DFT results

In2Al3As5 (space group I-4m2); DFT-PBEsol; mean atomic volume: 24.9 Å³ per atom
Cu2Sn2Sr (space group C2/m, #12), -1% uniaxial strain along [001]; PET-MAD-S 1.6 (machine-learned potential); mean atomic volume: 22.2 Å³ per atom